LAK on r2SCAN geometries run on amorphous InGaZnO4 with a low mass density of 4.75 g cm⁻³, O atom (bonded to 2 Ga and 1 Zn; 3.76 Å from the defect) at interstitial H (charge -1; as a hydroxyl; nearest metals Zn at 2.5 Å, In at 2.7 Å, In at 2.7 Å, Ga at 2.9 Å and Ga at 3.6 Å) (remark: such values missed their lab check; a learned potential made the glass; it may ionize in a larger cell; metals trap two of the electrons, and in HSE06 such forms are almost never as stable as charge +1) finished: ¹⁷O quadrupolar coupling constant C_Q = -4.41 MHz